DFT results

With r2SCAN, we obtain for RhGeSbO₆ in No. 163 a heat of formation of -1.38 eV atom⁻¹.
Calculations on BaCo₃(CO₃)₄ in No. 146 with r2SCAN+U yield a heat of formation of -1.72 eV atom⁻¹.
With r2SCAN+rVV10, we obtain for Cs₂YbIBrCl₂ in No. 107 a heat of formation of -2.28 eV atom⁻¹.
Calculations on LiVCoAl in No. 216 with r2SCAN yield a heat of formation of -0.23 eV atom⁻¹.